Simulation summary

1. Mn-Fe compound MnFe (space group #65): r²SCAN (remark: doubtful: it relaxed to a cell whose proportions differ from the given one's by over 8%) net magnetic moment μ 1.1 Bohr magnetons per atom
2. cesium yttrium oxide (CsYO2) (space group #166): r²SCAN (remark: without LO-TO splitting) highest-frequency Γ mode without LO–TO splitting 466 cm-1
3. Ti-Ag compound TiAg2 (space group #139): OFR2 near-Fermi-level density of states (DOS, window half-width ≈ 0.2 eV) 0.477 states/eV per atom, ⟨vF⟩ 3.493 10⁵ m/s, spin polarization ratio near the Fermi energy 35.35 %, largest on-site spin moment 0.512 μB
4. Mo-Pt-Cu compound Mo2PtCu (space group #25): HSE06 near-Fermi-level density of states (DOS, window half-width ≈ 0.2 eV) 0.429 states/eV per atom, ⟨vF⟩ 4.709 10⁵ m/s
5. Ta-V-W compound Ta3V2W (space group #65): PBEsol near-Fermi-level density of states (DOS, window half-width ≈ 0.2 eV) 1.287 states/eV per atom, Hill-averaged shear modulus GH 70.93 GPa, VRH-averaged elastic modulus E 192.1 GPa, Poisson's ratio νH in the Hill approximation 0.354, polycrystalline longitudinal elastic wave velocity vl 4.652 km s⁻¹, shear sound speed (polycrystalline) 2.211 km s⁻¹
6. pyrochlore Lu2V2O7 (space group #227), [110] axis strained by +2.4%, remaining dimensions unchanged: r²SCAN calculated band gap Eg 0.0 eV
7. La-Y-Bi compound La3YBi4 (space group #65): PBEsol near-Fermi-level density of states (DOS, window half-width ≈ 0.2 eV) 0.151 states/eV per atom, Hill-averaged shear modulus GH 28.75 GPa, VRH-averaged elastic modulus E 73.28 GPa, Poisson's ratio νH in the Hill approximation 0.274, polycrystalline longitudinal elastic wave velocity vl 3.361 km s⁻¹, shear sound speed (polycrystalline) 1.874 km s⁻¹
8. beta-MoSi2 (space group #180): AM05 formation energy per atom -0.6 eV atom⁻¹ [experiment: MoSi2 (I4/mmm): formation enthalpy -130 kJ/mol]
9. W-Mo compound W3Mo (space group #40): PBEsol electron-phonon mass enhancement parameter λ 0.292, electron mean free path at room temperature 9.592 nm
10. TiTaSi2 (space group P2/m): PBEsol average distance from the Si site to its 12 nearest neighbors 2.775 angstrom
11. cobalt silver carbide (Co3AgC) (space group #221): MACE-MPA-0 (machine-learned potential) polycrystalline longitudinal elastic wave velocity vl 5.850 km s⁻¹, shear sound speed (polycrystalline) 3.227 km s⁻¹, Debye temperature (elastic) 481.9 K
12. LuTaS4 (space group C2/c), +1.5% uniaxial strain along [001]: PET-MAD-S 1.6 (machine-learned potential) frequency of the lowest Γ-point optical mode (negative values denote imaginary frequencies) 69.44 cm-1